Simulation summary

With r2SCAN+rVV10, we obtain for Li2Pd2Al in R-3m a rigidity modulus of 36 GPa and an elastic modulus (E) of 95 GPa.

Calculations on HgGeTe in P3m1 with r2SCAN+rVV10 yield a mean atomic volume of 27 Å³ per atom.

Calculations on Sr3PtBi2 in Pnma with r2SCAN+rVV10 yield a mass per unit volume of 7.39 g cm⁻³, an atomization energy per atom of 3.86 eV/atom and a density of states at the Fermi energy of 0.03 per eV per atom.

With r2SCAN, we obtain for orthorhombic Dy2Ni3Si5 in Ibam (remark: 4f moments left out) a magnetic moment of 0.0 μ_B/atom.

With r2SCAN, we obtain for MgNb3Ru4 in Im-3m a mass per unit volume of 9.53 g cm⁻³, an E_compound − E_competing phases of 36 meV atom⁻¹, an atomization energy per atom of 6.10 eV/atom and a density of states at the Fermi energy of 0.46 per eV per atom.

Calculations on tetragonal Sr3ZnON2 in P4/mmm with r2SCAN+rVV10 yield an E_form of -1.4 eV/atom.

With band alignment in G0W0 (on r2SCAN's bands), we obtain for the (010) surface of HfTeSe4 in Cmc21 an ionisation energy of the most stable surface (G₀W₀) of 5.57 eV and an electron affinity χ at the G_0W_0 level of 4.78 eV.

With r2SCAN, we obtain for cubic Ga4Sb3As (100) in P-43m (remark: on (100), C next to Ga, H to As and Ga) a r2SCAN CH4* dissociation barrier of 1.74 eV, an energy barrier for dissociating gaseous CH4 on the surface (r²SCAN) of 1.638 eV and a transition-state (TS) energy for CH4 splitting at the r2SCAN level of 1.64 eV.

Calculations on cubic LiCa4B3N6 in Im-3m with an optimally tuned hybrid (PBE-based) yield a theoretical E_g,dir − E_g,fund (OT hybrid functional) of 0.86 eV, an optimally tuned short-range exact-exchange fraction of 27.0 % and a position variance ⟨r²⟩ − ⟨r⟩² of the tuning Wannier function of 1.56 Å².

With r2SCAN+U, we obtain for triclinic MgNi8Co3(PO4)8 in P1 an E_form of -2.1 eV/atom.

With r2SCAN+rVV10, we obtain for the (001) surface of CsAgZrTe3 in Cmcm a surface energy per unit area of 0.4 J/m2.

Calculations on triclinic KAg23S8F8 in P1 with r2SCAN yield an E_form of -0.6 eV/atom.

Calculations on tetragonal AgZn2AlS4 in I-42m with HSE06 yield a theoretical smallest direct gap of 3.09 eV.

Calculations on a neutral gallium monovacancy (V_Ga) in orthorhombic CaGaP in Pnma with r2SCAN yield a change in total cell magnetization due to one vacancy of 0.00 μ_B.

With r2SCAN, we obtain for oxygen in an interstitial position (O_i) in orthorhombic Y8Si11 in Imm2 a binding energy E_b of one inserted O atom of 4.24 eV, a ΔV on adding one O atom of 7.1 Å^3 and a change in total cell magnetisation on addition of one oxygen atom of 0.00 μ_B.

Calculations on an antimony-on-tin substitution (Sb_Sn) in orthorhombic SnGe3O8 in Immm with the study of a defect (r2SCAN, against HSE06's band edges) yield a ΔH_f of the defect at E_F = E_VBM + E_g/2 in its most favorable growth limit of -1.26 eV.